Calculated properties

Q: What does optB88-vdW//rev-vdW-DF2 give for *MoO<sub>2</sub>I<sub>2</sub> + *H → *MoO<sub>2</sub>I + *HI on Mo(110) (remark: this method puts whole depositions too far uphill; a bond is so stretched that an adsorbate may be little more than its pieces)?
A: The reaction energy E<sub>rxn</sub>, non-interacting separate adsorbates is 2.06 eV.

Task: estimate the optB88-vdW//rev-vdW-DF2 result for splitting of CHNC* into co-products CH* and CN* on the (10-11) face of ruthenium (remark: not checked against measurements).
Answer: reaction energy E<sub>rxn</sub>, non-interacting separate adsorbates -1.51 eV